Simulation summary

PET-MAD-S 1.6 (machine-learned potential) gives Ca2Pd2Bi (P4/mbm) (remark: doubtful: it relaxed to a cell whose proportions differ from the given one's by over 8%) a lowest optical phonon at the zone centre (negative if imaginary) of 35.96 cm⁻¹.
PET-OMat-S (machine-learned potential) predicts that Fe2Co3Ge (P-3m1) has a lowest optical phonon at the zone centre (negative if imaginary) of 148.8 cm⁻¹.